Computed values

crystal; symmetry; case; theory; frequency ω at which the normalized cumulative κL of 100 nm grains reaches 50% [cm-1]; frequency ω at which the normalized cumulative κL of 100 nm grains reaches 90% [cm-1]
Sr3MgGe2; Ibam; T/K = 300; r²SCAN; 47; 130
InRuO4; P2_1/c; T/K = 600; r²SCAN; 88; 253
Rb4ThO4; C2/m; T/K = 300; r²SCAN; 48; 244
Ag6TaNbS8; P-4m2; T/K = 300; r²SCAN+rVV10; 24; 49
Na4FeO3; Cc; T/K = 300; r²SCAN+U; 64; 213
BiFe(BO3)2; R-3; at 600 K; r²SCAN+U; 75; 296
CaAgBi; P6_3mc; T/K = 300; r²SCAN+rVV10; 41; 153
BiMnSbO6; P-31c; T/K = 300; r²SCAN+U; 95; 316
Mg2Co3O8; P-1; T/K = 600; r²SCAN+U; 124; 268
hexagonal NiSe; P6_3/mmc; T/K = 600; r²SCAN; 100; 163
HgMoO4; C2/c; at 300 K; r²SCAN; 57; 313
Zn3CoAl8O16; P-4m2; T/K = 600; r²SCAN+U; 123; 414
Hg3(BO3)2; R-3c; T/K = 300; r²SCAN+rVV10; 38; 226
γ-CoV2O6; P-1; at 600 K; r²SCAN+U; 78; 326
Sn3As4; P-43m; T/K = 600; r²SCAN+rVV10; 47; 103
Rh(SO4)F; P-1; at 300 K; r²SCAN; 81; 250